Calculated properties

Hf(NH)Br3 adsorbed on Hf/N-terminated HfN(100) by rev-vdW-DF2 -> minimum adsorbate–surface Hf–N distance 2.11 angstrom, shortest Hf_ads–Hf_surf distance 3.07 angstrom, minimum adsorbate–surface Br–Hf distance 2.78 angstrom, minimum adsorbate–surface N–Hf distance 2.12 angstrom, largest Hf-Br bond length inside the adsorbate 2.77 angstrom, d(Hf–N) in the adsorbate 1.98 angstrom